Computed values

r2SCAN, of the electrons alone, at long wavelengths predicts that Na7P5O16 (P1) has a birefringence of 0.024 and a n of 1.473.

the Bethe-Salpeter equation (on r2SCAN's bands) gives RbTl2BrCl2 (No. 123) a S_1 exciton binding energy (BSE) of 0.260 eV and an energy separation from S_1 to the first bright excitonic state of 0.000 meV.